DFT results

1. ferroelectric orthorhombic hafnium dioxide, Hf-site Ta next to Hf-site La, charge +1, spin 1/2, about C1 symmetry, nucleus: Hf with 7 O at 2.00 to 2.32 Å, 2.08 Å from the atom with the most spin: DD-PBE0 on HSE06 geometries (remark: a lower, rearranged state exists; the electron may be partly the host's own; the isotropic part lacks core polarization) isotropic ¹⁷⁷Hf hyperfine coupling a -23.2 MHz, axial ¹⁷⁷Hf hyperfine coupling b (A∥ = a + 2b) -1.01 MHz
2. In2SeTe2 monolayer, α-In2Se3 structure, selenium-indium-tellurium-indium-tellurium from the bottom, relaxation started from the polar configuration with the tetrahedral metal site below the octahedral one: r2SCAN+rVV10 (remark: not checked against measurements; rough, as the gap is nearly or fully closed; another form is lower than the polar one) thickness between its outer atomic planes 7.21 Å, height of the middle anion above the metals' mean 0.445 Å, out-of-plane 2D polarization (positive upward) -7.21 pC/m, electrostatic potential step (vacuum above minus below) -0.814 V
3. zinc-blende SiGe in F-43m, Ni on Si's site, an ordered alloy, charge -1, spin 1/2, about Cs symmetry, nucleus: Si with 4 Ge at 2.40 to 2.43 Å, 3.71 Å from the atom with the most spin, mean of 2 alike: r2SCAN on HSE06 geometries (remark: not the lowest state that a search found; not HSE06's ground state) net spin on the atom (in its Voronoi cell) 0.013 electrons
4. Sn at the (20-21)[1-210] symmetric tilt grain boundary in hcp Ru, one solute atom per 0.72 nm²: r2SCAN meta-GGA (remark: only its sign was checked against measurements; the host has moments that may be an artifact) Rice-Wang change in the work of separation per solute atom (negative if embrittling) (solute at its most stable site on either fracture surface) -1.73 eV, change in the work of separation per area (solute at its most stable site on either fracture surface) -0.39 J/m²